Relaxed structures from a DFT study of NO adsorbed on chlorinated monoclinic HfO2(-111), with 2.3 terminal Cl and 6.9 bridging Cl per nm²

They can include metastable forms and reference structures, such as a clean host or a free molecule. Learned potentials proposed many of the starting structures, and made any amorphous part.

A slab (Cl24Hf36NO61, net moment 1 μB), relaxed in r2SCAN+rVV10 with the first 42 atoms held:
122
Lattice="11.8704 0 0 -4.9449 11.0328 0 0 0 28" pbc="T T F"
Cl 4.511 2.11 5
Cl -1.092 5.788 5.001
Cl 5.171 9.465 5
Cl -0.351 2.509 5.469
Cl 5.913 6.187 5.468
Cl 0.31 9.863 5.469
Cl 7.944 3.608 5.684
Cl 2.34 7.286 5.684
Cl -3.265 10.963 5.684
Cl 7.888 0.628 5.99
Cl 2.283 4.305 5.99
Cl -3.322 7.982 5.99
O 10.39 0.469 7.192
Hf 9.594 2.335 7.177
O 4.785 4.146 7.191
Hf 3.989 6.012 7.177
O -0.821 7.824 7.192
Hf -1.616 9.69 7.177
Hf 3.752 2.41 7.281
Hf -1.853 6.087 7.281
Hf 4.412 9.765 7.281
O 4.139 0.48 7.472
O -1.466 4.158 7.473
O 4.799 7.835 7.473
Hf 6.124 0.074 7.667
Hf 0.519 3.752 7.667
Hf 6.784 7.429 7.666
O 1.78 2.051 7.759
O 8.045 5.729 7.76
O 2.44 9.406 7.759
Hf 0.452 0.42 7.875
Hf 6.717 4.098 7.874
Hf 1.112 7.775 7.874
O 5.896 2.092 8.122
O 0.29 5.77 8.122
O 6.556 9.447 8.122
O -0.585 2.196 8.509
O 5.681 5.873 8.509
O 0.076 9.551 8.509
O 8.383 2.891 8.671
O 2.777 6.569 8.671
O -2.828 10.246 8.671
O 3.76 2.922 9.388
O -1.845 6.598 9.387
O 4.42 10.276 9.389
O 6.625 0.19 9.748
O 1.018 3.868 9.747
O 7.284 7.545 9.748
O 0.229 0.289 9.985
O 6.495 3.967 9.986
O 0.889 7.645 9.985
Hf 5.439 2.033 10.284
Hf -0.166 5.709 10.283
Hf 6.099 9.386 10.282
O 4.193 0.409 10.448
O -1.415 4.086 10.45
O 4.852 7.764 10.45
Hf -0.274 2.315 10.623
Hf 5.991 5.994 10.626
Hf 0.388 9.67 10.623
Hf 8.527 3.476 10.667
Hf 2.922 7.155 10.668
Hf -2.681 10.835 10.665
O 9.672 1.69 10.831
O 4.067 5.369 10.829
O -1.538 9.047 10.829
Hf 8.428 0.06 10.982
Hf 2.824 3.74 10.981
Hf -2.78 7.416 10.979
O 1.754 1.822 11.294
O 8.018 5.497 11.297
O 2.415 9.175 11.296
O 7.237 1.907 11.518
O 1.634 5.587 11.512
O -3.97 9.266 11.511
O 4.497 2.843 11.884
O -1.11 6.518 11.882
O 5.155 10.192 11.886
O -0.125 2.905 12.642
O 6.137 6.582 12.65
O 0.539 10.262 12.642
O -2.36 10.946 12.747
O 8.843 3.583 12.752
O 3.242 7.266 12.752
O 2.371 3.68 13.144
O -3.233 7.357 13.141
O 3.033 11.031 13.147
Hf 1.548 1.68 13.411
Hf 7.809 5.357 13.413
Hf 2.207 9.03 13.413
O 0.209 0.063 13.497
O 6.473 3.736 13.512
O 0.863 7.415 13.5
Hf 7.732 2.021 13.571
Hf 2.125 5.702 13.569
Hf -3.474 9.38 13.56
O 9.715 1.619 13.817
O 4.11 5.3 13.813
O -1.491 8.979 13.807
Hf 4.499 3.371 13.993
Hf -1.108 7.047 13.988
Hf 5.163 10.72 13.986
O 3.464 1.631 14.117
Hf -1.356 3.443 14.136
O -2.147 5.306 14.115
O 4.118 8.983 14.135
Hf -0.693 10.8 14.136
Hf 4.909 7.121 14.155
Cl 6.66 8.825 15.24
Cl 5.987 1.465 15.267
Cl 0.371 5.139 15.257
Cl 0.315 2.166 15.605
Cl 6.583 5.849 15.615
Cl 0.973 9.522 15.607
Cl 8.592 3.255 15.815
Cl 2.943 6.919 15.791
Cl -2.619 10.615 15.808
Cl 3.792 3.666 16.293
Cl -1.819 7.343 16.286
Cl 4.469 11.016 16.3
N 5.052 8.28 17.87
O 4.166 8.17 18.584

A slab (Cl24Hf36NO61, net moment 1 μB), relaxed in r2SCAN+rVV10 with the first 42 atoms held:
122
Lattice="11.8704 0 0 -4.9449 11.0328 0 0 0 28" pbc="T T F"
Cl 4.511 2.11 5
Cl -1.092 5.788 5.001
Cl 5.171 9.465 5
Cl -0.351 2.509 5.469
Cl 5.913 6.187 5.468
Cl 0.31 9.863 5.469
Cl 7.944 3.608 5.684
Cl 2.34 7.286 5.684
Cl -3.265 10.963 5.684
Cl 7.888 0.628 5.99
Cl 2.283 4.305 5.99
Cl -3.322 7.982 5.99
O 10.39 0.469 7.192
Hf 9.594 2.335 7.177
O 4.785 4.146 7.191
Hf 3.989 6.012 7.177
O -0.821 7.824 7.192
Hf -1.616 9.69 7.177
Hf 3.752 2.41 7.281
Hf -1.853 6.087 7.281
Hf 4.412 9.765 7.281
O 4.139 0.48 7.472
O -1.466 4.158 7.473
O 4.799 7.835 7.473
Hf 6.124 0.074 7.667
Hf 0.519 3.752 7.667
Hf 6.784 7.429 7.666
O 1.78 2.051 7.759
O 8.045 5.729 7.76
O 2.44 9.406 7.759
Hf 0.452 0.42 7.875
Hf 6.717 4.098 7.874
Hf 1.112 7.775 7.874
O 5.896 2.092 8.122
O 0.29 5.77 8.122
O 6.556 9.447 8.122
O -0.585 2.196 8.509
O 5.681 5.873 8.509
O 0.076 9.551 8.509
O 8.383 2.891 8.671
O 2.777 6.569 8.671
O -2.828 10.246 8.671
O 3.76 2.922 9.389
O -1.845 6.599 9.388
O 4.42 10.276 9.387
O 6.624 0.19 9.748
O 1.02 3.868 9.747
O 7.283 7.545 9.747
O 0.229 0.289 9.985
O 6.494 3.967 9.985
O 0.89 7.644 9.986
Hf 5.439 2.032 10.283
Hf -0.167 5.711 10.284
Hf 6.099 9.386 10.282
O -1.412 4.087 10.449
O 4.192 0.409 10.45
O 4.851 7.764 10.45
Hf -0.273 2.315 10.623
Hf 5.992 5.992 10.623
Hf 0.386 9.671 10.626
Hf 8.528 3.479 10.665
Hf 2.922 7.154 10.667
Hf -2.683 10.833 10.668
O 9.673 1.692 10.829
O 4.066 5.368 10.831
O -1.538 9.047 10.829
Hf 8.43 0.061 10.979
Hf 2.823 3.738 10.982
Hf -2.781 7.417 10.981
O 1.755 1.82 11.296
O 8.02 5.499 11.294
O 2.413 9.175 11.297
O 7.24 1.91 11.511
O 1.632 5.585 11.518
O -3.971 9.264 11.513
O 4.496 2.838 11.886
O -1.108 6.521 11.884
O 5.156 10.195 11.881
O -0.121 2.907 12.642
O 6.14 6.583 12.642
O 0.532 10.26 12.649
O 8.85 3.59 12.747
O 3.238 7.261 12.752
O -2.363 10.943 12.752
O 7.978 0.002 13.141
O 2.373 3.676 13.147
O -3.235 7.357 13.144
Hf 1.547 1.675 13.413
Hf 7.813 5.357 13.411
Hf 2.204 9.034 13.413
O 0.204 0.059 13.5
O 6.474 3.741 13.497
O 0.868 7.413 13.511
Hf 7.736 2.025 13.562
Hf 2.126 5.699 13.572
Hf -3.48 9.379 13.569
O 9.719 1.624 13.807
O 4.11 5.297 13.818
O -1.495 8.978 13.813
Hf 4.503 3.365 13.986
Hf -1.106 7.048 13.993
Hf 5.157 10.724 13.989
O 3.458 1.628 14.131
Hf -1.353 3.445 14.136
O -2.141 5.308 14.117
Hf 4.91 7.121 14.136
O 4.119 8.984 14.114
Hf -0.696 10.799 14.154
Cl 5.998 1.469 15.242
Cl 0.382 5.144 15.267
Cl 6.637 8.817 15.258
Cl 0.312 2.167 15.607
Cl 6.58 5.843 15.605
Cl 0.979 9.526 15.613
Cl 8.591 3.261 15.808
Cl 2.986 6.934 15.815
Cl -2.66 10.6 15.792
Cl 3.805 3.659 16.299
Cl -1.814 7.343 16.293
Cl 4.445 11.02 16.286
N 4.4 0.907 17.89
O 3.502 0.797 18.59

A slab (Cl24Hf36NO61, net moment 1 μB), relaxed in r2SCAN+rVV10 with the first 42 atoms held:
122
Lattice="11.8704 0 0 -4.9449 11.0328 0 0 0 28" pbc="T T F"
Cl 4.511 2.11 5
Cl -1.092 5.788 5.001
Cl 5.171 9.465 5
Cl -0.351 2.509 5.469
Cl 5.913 6.187 5.468
Cl 0.31 9.863 5.469
Cl 7.944 3.608 5.684
Cl 2.34 7.286 5.684
Cl -3.265 10.963 5.684
Cl 7.888 0.628 5.99
Cl 2.283 4.305 5.99
Cl -3.322 7.982 5.99
O 10.39 0.469 7.192
Hf 9.594 2.335 7.177
O 4.785 4.146 7.191
Hf 3.989 6.012 7.177
O -0.821 7.824 7.192
Hf -1.616 9.69 7.177
Hf 3.752 2.41 7.281
Hf -1.853 6.087 7.281
Hf 4.412 9.765 7.281
O 4.139 0.48 7.472
O -1.466 4.158 7.473
O 4.799 7.835 7.473
Hf 6.124 0.074 7.667
Hf 0.519 3.752 7.667
Hf 6.784 7.429 7.666
O 1.78 2.051 7.759
O 8.045 5.729 7.76
O 2.44 9.406 7.759
Hf 0.452 0.42 7.875
Hf 6.717 4.098 7.874
Hf 1.112 7.775 7.874
O 5.896 2.092 8.122
O 0.29 5.77 8.122
O 6.556 9.447 8.122
O -0.585 2.196 8.509
O 5.681 5.873 8.509
O 0.076 9.551 8.509
O 8.383 2.891 8.671
O 2.777 6.569 8.671
O -2.828 10.246 8.671
O 3.76 2.921 9.386
O -1.845 6.599 9.389
O 4.42 10.277 9.388
O 6.623 0.19 9.747
O 1.019 3.867 9.748
O 7.285 7.545 9.747
O 0.23 0.289 9.986
O 6.495 3.967 9.985
O 0.889 7.645 9.985
Hf 5.439 2.031 10.283
Hf -0.166 5.71 10.283
Hf 6.098 9.388 10.284
O 4.191 0.409 10.45
O 4.853 7.764 10.449
O -1.413 4.087 10.451
Hf -0.274 2.317 10.626
Hf 5.993 5.993 10.623
Hf 0.387 9.67 10.623
Hf 8.527 3.478 10.668
Hf 2.923 7.157 10.664
Hf -2.683 10.832 10.667
O 9.672 1.692 10.829
O 4.068 5.369 10.829
O -1.539 9.045 10.831
Hf 8.429 0.062 10.981
Hf 2.825 3.739 10.979
Hf -2.783 7.415 10.982
O 1.753 1.819 11.297
O 8.02 5.497 11.296
O 2.414 9.177 11.294
O 7.239 1.909 11.513
O 1.635 5.588 11.511
O -3.973 9.262 11.518
O 4.496 2.84 11.881
O -1.109 6.516 11.885
O 5.157 10.198 11.884
O -0.128 2.904 12.649
O 6.145 6.585 12.642
O 0.535 10.26 12.642
O 3.245 7.268 12.747
O 8.846 3.588 12.752
O -2.367 10.938 12.752
O 7.975 0.002 13.145
O 2.373 3.68 13.14
O -3.232 7.354 13.148
Hf 1.544 1.679 13.412
Hf 7.812 5.353 13.414
Hf 2.208 9.035 13.411
O 0.208 0.058 13.512
O 6.469 3.737 13.5
O 0.869 7.418 13.498
Hf 7.73 2.024 13.571
Hf 2.132 5.703 13.56
Hf -3.479 9.376 13.572
O 9.716 1.622 13.81
O 4.114 5.301 13.807
O -1.495 8.974 13.818
Hf 4.497 3.369 13.988
Hf -1.102 7.043 13.986
Hf 5.16 10.726 13.993
O 3.458 1.629 14.114
O -2.146 5.306 14.131
Hf 4.913 7.122 14.137
O 4.124 8.986 14.118
Hf -0.696 10.799 14.137
Hf -1.357 3.443 14.153
Cl 0.395 5.144 15.239
Cl 5.976 1.463 15.259
Cl 6.648 8.821 15.268
Cl 0.316 2.169 15.614
Cl 6.577 5.844 15.607
Cl 0.976 9.522 15.605
Cl 8.552 3.244 15.791
Cl 2.985 6.937 15.808
Cl -2.618 10.611 15.815
Cl 3.779 3.665 16.285
Cl -1.793 7.334 16.301
Cl 4.45 11.022 16.292
N -1.19 4.553 17.909
O -0.198 4.786 18.429

A slab (Cl24Hf36NO61, net moment 1 μB), relaxed in r2SCAN+rVV10 with the first 42 atoms held:
122
Lattice="11.8704 0 0 -4.9449 11.0328 0 0 0 28" pbc="T T F"
Cl 4.511 2.11 5
Cl -1.092 5.788 5.001
Cl 5.171 9.465 5
Cl -0.351 2.509 5.469
Cl 5.913 6.187 5.468
Cl 0.31 9.863 5.469
Cl 7.944 3.608 5.684
Cl 2.34 7.286 5.684
Cl -3.265 10.963 5.684
Cl 7.888 0.628 5.99
Cl 2.283 4.305 5.99
Cl -3.322 7.982 5.99
O 10.39 0.469 7.192
Hf 9.594 2.335 7.177
O 4.785 4.146 7.191
Hf 3.989 6.012 7.177
O -0.821 7.824 7.192
Hf -1.616 9.69 7.177
Hf 3.752 2.41 7.281
Hf -1.853 6.087 7.281
Hf 4.412 9.765 7.281
O 4.139 0.48 7.472
O -1.466 4.158 7.473
O 4.799 7.835 7.473
Hf 6.124 0.074 7.667
Hf 0.519 3.752 7.667
Hf 6.784 7.429 7.666
O 1.78 2.051 7.759
O 8.045 5.729 7.76
O 2.44 9.406 7.759
Hf 0.452 0.42 7.875
Hf 6.717 4.098 7.874
Hf 1.112 7.775 7.874
O 5.896 2.092 8.122
O 0.29 5.77 8.122
O 6.556 9.447 8.122
O -0.585 2.196 8.509
O 5.681 5.873 8.509
O 0.076 9.551 8.509
O 8.383 2.891 8.671
O 2.777 6.569 8.671
O -2.828 10.246 8.671
O 3.761 2.923 9.393
O -1.844 6.602 9.389
O 4.421 10.28 9.384
O 6.626 0.193 9.747
O 1.019 3.87 9.748
O 7.283 7.544 9.746
O 0.228 0.292 9.983
O 6.494 3.966 9.987
O 0.888 7.642 9.986
Hf 5.439 2.031 10.286
Hf -0.168 5.713 10.287
Hf 6.098 9.388 10.281
O 4.196 0.407 10.44
O -1.415 4.09 10.449
O 4.852 7.762 10.45
Hf -0.275 2.318 10.623
Hf 5.992 5.993 10.623
Hf 0.391 9.669 10.623
Hf 8.527 3.48 10.667
Hf 2.923 7.152 10.668
Hf -2.681 10.839 10.661
O 9.671 1.695 10.832
O 4.069 5.363 10.834
O -1.534 9.047 10.843
Hf 8.43 0.061 10.978
Hf 2.821 3.736 10.985
Hf -2.783 7.421 10.979
O 1.749 1.825 11.292
O 8.02 5.501 11.297
O 2.423 9.172 11.282
O 7.238 1.913 11.517
O 1.632 5.582 11.521
O -3.971 9.269 11.502
O 4.484 2.815 11.899
O -1.109 6.525 11.89
O 5.152 10.194 11.878
O -0.127 2.918 12.644
O 6.145 6.585 12.645
O 0.551 10.248 12.642
O -2.35 10.95 12.727
O 8.845 3.596 12.754
O 3.236 7.257 12.753
O 7.983 0.005 13.142
O -3.223 7.373 13.143
O 2.37 3.674 13.154
Hf 1.539 1.673 13.411
Hf 7.807 5.361 13.413
Hf 2.211 9.033 13.406
O 0.19 0.07 13.47
O 6.466 3.742 13.51
O 0.858 7.413 13.512
Hf 7.731 2.029 13.569
Hf 2.122 5.699 13.576
Hf -3.488 9.402 13.559
O 9.715 1.631 13.814
O 4.11 5.293 13.811
O -1.521 9.006 13.907
Hf 4.484 3.36 13.999
Hf -1.118 7.059 13.996
Hf 5.153 10.728 13.986
Hf -1.355 3.45 14.142
O -2.148 5.318 14.13
Hf 4.91 7.118 14.141
O 4.127 8.981 14.111
Hf -0.689 10.806 14.136
O 3.419 1.619 14.188
Cl 5.982 1.476 15.255
Cl 0.369 5.156 15.277
Cl 6.646 8.827 15.257
O -2.982 10.655 15.374
Cl 0.323 2.163 15.608
Cl 6.585 5.852 15.609
Cl 1.065 9.534 15.586
Cl 8.589 3.26 15.816
Cl 2.997 6.919 15.819
N -1.85 10.629 16.033
Cl 3.805 3.674 16.306
Cl -1.837 7.38 16.307
Cl 4.455 11.022 16.288
Cl -1.984 10.97 17.681

A slab (Cl24Hf36NO61, net moment 1 μB), relaxed in r2SCAN+rVV10 with the first 42 atoms held:
122
Lattice="11.8704 0 0 -4.9449 11.0328 0 0 0 28" pbc="T T F"
Cl 4.511 2.11 5
Cl -1.092 5.788 5.001
Cl 5.171 9.465 5
Cl -0.351 2.509 5.469
Cl 5.913 6.187 5.468
Cl 0.31 9.863 5.469
Cl 7.944 3.608 5.684
Cl 2.34 7.286 5.684
Cl -3.265 10.963 5.684
Cl 7.888 0.628 5.99
Cl 2.283 4.305 5.99
Cl -3.322 7.982 5.99
O 10.39 0.469 7.192
Hf 9.594 2.335 7.177
O 4.785 4.146 7.191
Hf 3.989 6.012 7.177
O -0.821 7.824 7.192
Hf -1.616 9.69 7.177
Hf 3.752 2.41 7.281
Hf -1.853 6.087 7.281
Hf 4.412 9.765 7.281
O 4.139 0.48 7.472
O -1.466 4.158 7.473
O 4.799 7.835 7.473
Hf 6.124 0.074 7.667
Hf 0.519 3.752 7.667
Hf 6.784 7.429 7.666
O 1.78 2.051 7.759
O 8.045 5.729 7.76
O 2.44 9.406 7.759
Hf 0.452 0.42 7.875
Hf 6.717 4.098 7.874
Hf 1.112 7.775 7.874
O 5.896 2.092 8.122
O 0.29 5.77 8.122
O 6.556 9.447 8.122
O -0.585 2.196 8.509
O 5.681 5.873 8.509
O 0.076 9.551 8.509
O 8.383 2.891 8.671
O 2.777 6.569 8.671
O -2.828 10.246 8.671
O 3.759 2.921 9.389
O -1.845 6.598 9.389
O 4.419 10.276 9.389
O 6.624 0.19 9.748
O 1.019 3.868 9.747
O 7.284 7.545 9.747
O 0.23 0.289 9.986
O 6.495 3.966 9.985
O 0.889 7.644 9.985
Hf 5.438 2.032 10.284
Hf -0.167 5.71 10.284
Hf 6.098 9.387 10.284
O 4.192 0.409 10.452
O -1.413 4.087 10.452
O 4.852 7.764 10.451
Hf -0.273 2.315 10.622
Hf 5.992 5.992 10.622
Hf 0.387 9.67 10.623
Hf 8.528 3.476 10.667
Hf 2.922 7.154 10.667
Hf -2.683 10.832 10.667
O 9.672 1.691 10.828
O 4.067 5.369 10.827
O -1.538 9.046 10.828
Hf 8.429 0.061 10.982
Hf 2.824 3.739 10.982
Hf -2.783 7.417 10.98
O 1.755 1.819 11.296
O 8.021 5.496 11.295
O 2.415 9.175 11.296
O 7.238 1.908 11.517
O 1.633 5.585 11.517
O -3.973 9.264 11.517
O 4.497 2.844 11.884
O -1.108 6.522 11.884
O 5.157 10.199 11.884
O -0.123 2.903 12.642
O 6.144 6.581 12.641
O 0.537 10.26 12.643
O 3.239 7.263 12.75
O 8.843 3.584 12.751
O -2.366 10.939 12.751
O 7.975 0.001 13.146
O 2.369 3.678 13.146
O -3.235 7.356 13.143
Hf 1.548 1.677 13.413
Hf 7.812 5.354 13.411
Hf 2.207 9.033 13.413
O 0.208 0.058 13.51
O 6.473 3.734 13.509
O 0.868 7.414 13.505
Hf 7.731 2.021 13.573
Hf 2.127 5.7 13.572
Hf -3.479 9.377 13.573
O 9.716 1.622 13.809
O 4.112 5.299 13.804
O -1.494 8.977 13.81
Hf 4.5 3.369 13.992
Hf -1.105 7.045 13.986
Hf 5.16 10.724 13.992
O 3.465 1.628 14.112
Hf -1.353 3.443 14.136
O -2.141 5.305 14.108
Hf 4.912 7.121 14.134
O 4.124 8.984 14.113
Hf -0.693 10.797 14.138
Cl 5.985 1.466 15.27
Cl 0.374 5.154 15.264
Cl 6.644 8.822 15.267
Cl 0.315 2.174 15.607
Cl 6.575 5.843 15.605
Cl 0.967 9.516 15.608
Cl 8.592 3.262 15.811
Cl 2.989 6.937 15.807
Cl -2.621 10.618 15.811
Cl 3.771 3.667 16.285
Cl -1.866 7.341 16.277
Cl 4.439 11.02 16.286
N 0.607 6.692 18.201
O 0.304 5.675 18.635
